First-principles data

Calculations on Mg on Ga's site near the interface of amorphous SiO2 on amorphous InGaZnO4 (2.7 Å into the amorphous InGaZnO4 from interface 1) with HISS (remark: one site in one model; shallow levels aren't counted) yield a preferred charge state for a Fermi level at the valence band top of amorphous InGaZnO4 of 1 e and an equilibrium defect charge in the n-type limit, E_F = E_C of amorphous InGaZnO4 of -1 e. Calculations on nitrogen on the oxygen site near the interface of a-Al2O3 on a-InGaZnO4 (5.2 Å into the amorphous Al2O3 from interface 2, at a site bonded to 3 Al) with TASK (remark: one site in one model; shallow levels aren't counted; a nearby site is lower; a lower state of another sort isn't counted; includes a wider rearrangement of the stack; a more oxidized form may be more stable) yield a preferred charge state for a Fermi level at the valence band top of amorphous InGaZnO4 of 5 e and an equilibrium defect charge in the n-type limit, E_F = E_C of amorphous InGaZnO4 of -1 e.